Computed values

Compound; Symmetry; Case; Theory; ⁷³Ge quadrupolar coupling constant [MHz]; Atomic spin population (Voronoi partitioning) [electrons]
rutile GeO2; P42/mnm; (N_O–Si_Ge) defect complex, charge 0, spin 1/2, about C2v symmetry, nucleus: Ge with 6 O at 1.88 to 1.93 Å, 4.41 Å from the atom with the most spin; DD-PBE0 on HSE06 geometries; 17.6; -0.001